Compound & Symmetry & Functional & Remark & Highest Γ-point phonon frequency [cm-1] \\
\hline
tetragonal Ba5 Sr4 & No. 139 & GGA-PBEsol & without LO-TO splitting & 88 \\